tetragonal MgEr₂ (I4/mmm, #139) by PBEsol+SOC → DOS within ~0.2 eV of E_F 4.833 states/eV per atom, largest local magnetic moment (spin contribution) 2.240 Bohr magnetons, largest single-atom μ_orb (magnitude) 3.233 Bohr magnetons
cubic HfCrRuAl (F4̄3m, #216), substitutional titanium impurity at the chromium site (Ti_{Cr}), 1 of 8 replaced by PBEsol → substitution energy 0.17 eV
hexagonal ZrTiCSe (P6₃mc, #186), neutral vacant carbon site (Va_{C}), 32-site supercell, all Δμ = 0 relative to the elemental phases by MS0 (remark: doubtful: it includes the strain energy of another functional's geometry) → defect formation enthalpy ΔH_f 2.94 eV
tetragonal Fe₅B₂Si (I4/mcm, #140), substitutional platinum impurity at the silicon site (Pt_{Si}), 1 of 4 replaced by PBEsol (remark: doubtful: it relaxed to a cell whose proportions differ from the given one's by over 8%) → substitution energy 2.68 eV
Mg2Pd5Ag5 (C2/m) by MS-PBEl (remark: doubtful: it includes the strain energy of another functional's geometry) → enthalpy of formation -0.27 eV atom⁻¹
Pd4Au2Cu5 (C2/m) by OFR2 → DOS within ~0.4 eV of E_F 0.442 states/eV per atom
tetragonal Nb₈N (P4₂/mnm, #136), substitutional fluorine impurity at the nitrogen site (F_{N}), 1 of 4 replaced by PBEsol → DOS within ~0.4 eV of E_F 0.851 states/eV per atom
B20 iron monosilicide, substitutional vanadium impurity at the iron site, 1 of 16 replaced by PBEsol → lattice parameter a 4.423 Å, mean dopant–neighbour distance over the 13 closest atoms 2.552 Å, per-atom volume change ΔV/V_0 1.342 %
KLaTi2O6 (P4/mmm), Sb substituting for Ti, 1 in 8 by PET-OMat-S+D3(BJ) (machine-learned potential) → substitution energy 5.37 eV
triclinic Mn₃Fe₆Co₂Ni₄ (P1̄, #2) by MEAM (force field) → volume per atom 11.6 Å^3/atom
tetragonal In₆AlSb₇ (I4̄m2, #119), substitutional gallium impurity at the indium site (Ga_{In}) (site 1 of 3), 1 of 12 replaced by HSE06 (remark: doubtful: it includes the strain energy of another functional's geometry) → substitution energy 0.02 eV
rhombohedral Rb₂AuCl(101̄0) surface (R3̄m, #166), 5.4 Å thick by PBEsol → IP 4.49 eV
monoclinic Sr₃Cu₂Sn₇ (P2/m, #10) by r²SCAN → DOS within ~0.4 eV of E_F 0.388 states/eV per atom
tetragonal NbRu₃Co₂Al₄ (P4mm, #99) by PBEsol → calculated E_gap 0.00 eV
orthorhombic Ir₆CoGa₅ (Immm, #71), neutral vacant gallium site (Va_{Ga}) (site 3 of 3), 24-site supercell, all Δμ = 0 relative to the elemental phases by r²SCAN (remark: doubtful: it includes the strain energy of another functional's geometry) → defect formation enthalpy ΔH_f 1.90 eV
Ba2CuZn7 (P-4m2), Ga substituting for Zn (site 2 of 5), 7.14% Ga by vdW-DF3-opt2 → DOS within ~0.4 eV of E_F 0.577 states/eV per atom
orthorhombic In₄N₂AsSb (Pmm2, #25), neutral vacant antimony site (Va_{Sb}), 32-atom supercell by r2SCAN+SOC → DOS within ~0.4 eV of E_F 0.207 states/eV per atom
hexagonal NbCo₂(101̄0) surface (P6₃/mmc, #194), 8.2 Å thick by PET-OMat-S (machine-learned potential) → γ_surf 2.48 J m⁻²
tetragonal MoFeRhNi(100) surface (I4̄m2, #119), 3.6 Å thick by r²SCAN (remark: doubtful: it includes the strain energy of another functional's geometry) → γ_surf 2.67 J m⁻²
tetragonal Au₂BrI (P4₂cm, #101), two-dimensional crystal, 2 monolayers by r2SCAN+D3(BJ) → m_h* (harmonic average over directions) 0.421 mₑ
trigonal LaAl₂C₂(101̄1) surface (P3̄m1, #164), 5.5 Å thick by PBEsol → DOS within ~0.2 eV of E_F 0.423 states/eV per atom
Hf2C (Fd-3m), (110) surface, 8.1 Å film by r²SCAN → calculated E_gap 0.00 eV
tetragonal Pb₄SSe₂Te(110) surface (P4/mmm, #123), 12.3 Å thick by HSE06 → calculated smallest valence-to-conduction band gap at the same k-point 1.236 eV
orthorhombic In₇N₂PAs₄ (Imm2, #44), neutral phosphorus-on-indium antisite (P_{In}) (site 1 of 7), 28-site supercell, all Δμ = 0 relative to the elemental phases by HSE06 (remark: doubtful: it includes the strain energy of another functional's geometry) → defect formation enthalpy ΔH_f 0.53 eV